With r²SCAN, we obtain for Sc4Pd3Al [P4/mmm] (remark: metallic, and in good metals electrons carry most of the heat) a Pugh's ratio B/G of 2.60, a compressional wave velocity of 5.18 km s⁻¹, a transverse speed of sound of 2.61 km s⁻¹, an average speed of sound of 2.93 km s⁻¹, a Debye temperature (ΘD) of 331 K and a κL,min of 0.83 W/m·K.
With r2SCAN+rVV10 shifted to the HSE06 gap, we obtain for Ba4BiTe2Cl [I4/mmm] a static refractive index n(0) of 2.56, a high-frequency dielectric constant ε∞ of 6.54, an optical constant n at 589 nm of 2.74, an optical anisotropy Δn in the long-wavelength limit of 0.103, a birefringence Δn at 589 nm of 0.188 and a direct-transition absorption onset at α = 1 × 10⁴ cm⁻¹ of 1.05 eV.